DFT results

BaSrO<sub>2</sub> in R-3m, La<sub>Ba</sub> by DD-RSH-CAM => (+/0) thermodynamic transition level above the valence band edge 5.38 eV, donor ionization energy (+/0) 0.00 eV
Mg<sub>2</sub>Ge<sub>3</sub>O<sub>8</sub> in C2/m, Ge<sub>i</sub> by DD-RSH-CAM => (4+/2+) thermodynamic transition level above the valence band edge 4.39 eV, (4+/2+) thermodynamic transition level below the conduction band edge 2.82 eV
InSiO3 in P-31m, Si vacancy by DFT-HSE06 (remark: further charges may be stable) => (2-/3-) thermodynamic transition level above the valence band edge 1.98 eV, (2-/3-) thermodynamic transition level below the conduction band edge 2.37 eV, (3-/4-) thermodynamic transition level above the valence band edge 2.25 eV, (3-/4-) thermodynamic transition level below the conduction band edge 2.10 eV
ZnAl2GeN4 in I-42m, Al on Zn's site by DFT-HSE06 => (+/0) thermodynamic transition level above the valence band edge 4.18 eV, donor ionization energy (+/0) 0.05 eV
Cd<sub>2</sub>Sn<sub>2</sub>SbP<sub>3</sub> in C2, v<sub>Sb</sub> by r2SCAN+rVV10 with HSE06 band edges (remark: further charges may be stable) => acceptor ionization energy (0/-) 0.24 eV, (0/-) thermodynamic transition level below the conduction band edge 0.56 eV
melilite-type Sr<sub>2</sub>ZnSi<sub>2</sub>O<sub>7</sub>, Li<sub>Sr</sub> by r2SCAN with HSE06 band edges (remark: further charges may be stable) => acceptor ionization energy (0/-) 1.23 eV, (0/-) thermodynamic transition level below the conduction band edge 4.58 eV
Ba<sub>2</sub>Ho(BO<sub>3</sub>)<sub>2</sub>Cl in P2<sub>1</sub>/m, Si<sub>B</sub>, crystallographic site 2e, x/a = 0.62, y/b = 0.25, z/c = 0.27 by DFT-HSE06 (remark: further charges may be stable; 4f levels left out) => (+/-) thermodynamic transition level above the valence band edge 4.33 eV, (+/-) thermodynamic transition level below the conduction band edge 1.49 eV
Lu<sub>2</sub>Ti<sub>4</sub>O<sub>11</sub> in C2/c, O<sub>i</sub> by r2SCAN with HSE06 band edges (remark: further charges may be stable) => (4+/+) thermodynamic transition level above the valence band edge 0.88 eV, (4+/+) thermodynamic transition level below the conduction band edge 3.93 eV, (+/0) thermodynamic transition level above the valence band edge 1.14 eV, donor ionization energy (+/0) 3.67 eV, (0/2-) thermodynamic transition level above the valence band edge 2.69 eV, (0/2-) thermodynamic transition level below the conduction band edge 2.11 eV
Ba<sub>3</sub>W<sub>2</sub>O<sub>9</sub> in R-3c, v<sub>O</sub>, crystallographic site 18e, x/a = 0.85, y/b = 0, z/c = 0.25 by DD-RSH-CAM (remark: further charges may be stable) => (2+/0) thermodynamic transition level above the valence band edge 3.87 eV, (2+/0) thermodynamic transition level below the conduction band edge 2.59 eV
Rb2CuTaSe4 in Fddd, Ta on Cu's site by r2SCAN+rVV10 with HSE06 band edges => (+/0) thermodynamic transition level above the valence band edge 1.17 eV, donor ionization energy (+/0) 1.74 eV, acceptor ionization energy (0/-) 2.78 eV, (0/-) thermodynamic transition level below the conduction band edge 0.13 eV
Y<sub>2</sub>Hf<sub>2</sub>O<sub>5</sub>Se<sub>2</sub> in I4/mmm, F<sub>O</sub>, 8g site at (0, 0.5, 0.1) by DFT-HSE06 => (+/-) thermodynamic transition level above the valence band edge 2.49 eV, (+/-) thermodynamic transition level below the conduction band edge 0.61 eV
CsCdAsSe<sub>3</sub> in P2<sub>1</sub>/c, N<sub>Se</sub>, crystallographic site 4e, x/a = 0.34, y/b = 0.65, z/c = 0.63 by r2SCAN+rVV10 with HSE06 band edges => acceptor ionization energy (0/-) 1.44 eV, (0/-) thermodynamic transition level below the conduction band edge 1.39 eV